Compound; Space group; System; Theory; Remark; Result
tolovkite (IrSbS); P213; -; DFT (r2SCAN); -; "ion-clamped dielectric constant 14.5; ionic dielectric constant ε_ion 4.24; real part of the refractive index 3.81; birefringence magnitude 0.000; below-gap reflectance 0.342; electronic polarizability αe 10.9 Å³ per formula unit"
rhombohedral silver hexafluoroantimonate; R-3, no. 148; -; DFT (r2SCAN); -; "average on-site force constant of Ag 54 N/m; average on-site force constant of Sb 796 N/m; average on-site force constant of F 152 N/m"
rhombohedral Sr3LiSbO6; R-3c, no. 167; -; DFT (r2SCAN); -; "band center of the strongest IR absorption 597 cm^-1; intensity of the strongest IR band 1196 km/mol; total infrared absorption intensity 6790 km/mol; maximum polar-mode LO frequency ωLO 678 cm^-1"
rhombohedral SnZrO3; R-3, no. 148; -; r²SCAN+rVV10; -; "phonon free energy Fph(50 K) 58 meV per atom; phonon free energy Fph(100 K) 56 meV per atom; phonon free energy Fph(200 K) 44 meV per atom; phonon free energy Fph(298 K) 24 meV per atom; phonon free energy Fph(600 K) -73 meV per atom; phonon free energy Fph(1000 K) -259 meV per atom"
CuGaTeSe; I212121; -; r²SCAN+rVV10 and r²SCAN; -; average electronic permittivity εel 10.75
orthorhombic AlZn2O2N; Cmc2_1, no. 36; at a temperature of 300 K; DFT (r2SCAN); -; "lattice heat conductivity 25 W/(m K); lattice thermal conductivity κl in the absence of isotopic disorder 27 W/(m K); κL at 100 nm grain size 9.5 W/(m K); lattice thermal diffusivity 9.5 mm²/s; constant-volume heat capacity 2.69 MJ/(m³ K); heat-capacity-weighted relative anharmonic linewidth (% of phonon frequency) 1.0"
orthorhombic GaCa3As3; Pnma, no. 62; at a temperature of 300 K; DFT (r2SCAN); -; "lattice heat conductivity 2.0 W/(m K); lattice thermal conductivity κl in the absence of isotopic disorder 2.0 W/(m K); κL at 100 nm grain size 1.6 W/(m K); lattice thermal diffusivity 1.2 mm²/s; constant-volume heat capacity 1.60 MJ/(m³ K); heat-capacity-weighted relative anharmonic linewidth (% of phonon frequency) 1.5"
laurionite-type strontium hydroxide iodide; -; -; DFT (r2SCAN); -; "1D u_rms(Sr) at 0 K 0.049 Å; 1D u_rms(O) at 0 K 0.067 Å; 1D u_rms(H) at 0 K 0.160 Å; 1D u_rms(I) at 0 K 0.048 Å"
NaAg3S2; Fd-3m; -; DFT (r2SCAN); -; formation energy from the elements -0.5 eV atom⁻¹
rhombohedral AlGaO3; R32, no. 155; free carriers (electrons); HSE06+SOC; -; "S at carrier concentration 1e+18 cm⁻³ and T = 600 K -443 μV K⁻¹; S at carrier concentration 1e+19 cm⁻³ and T = 600 K -250 μV K⁻¹; S at carrier concentration 1e+20 cm⁻³ and T = 600 K -91 μV K⁻¹"
monoclinic IrY2O6; P2_1/c, no. 14; -; DFT (r2SCAN); without LO-TO splitting; ω_max(Γ) 719 cm^-1
tetragonal BeSiSb2; I-42d, no. 122; free carriers (electrons); r²SCAN+SOC; The undoped crystal's own electrons and holes change the coefficient by 10 μV/K or more up to 10¹⁸ per cm³ at 600 K and up to 10¹⁹ at 900 K, and the second set's often at heavier doping and lower temperature too. Those values, of which some even have their sign reversed, hang on the gap, and on giving electrons and holes the same relaxation time. r2SCAN usually makes a gap too narrow. HSE06 gives these bands a gap of 0.73 eV; "(PF/τ)_max (300 K, abs(S) ≥ 100 μV/K) 5.1 ×10¹⁰ W/(m K² s); (PF/τ)_max (600 K, abs(S) ≥ 100 μV/K) 21 ×10¹⁰ W/(m K² s)"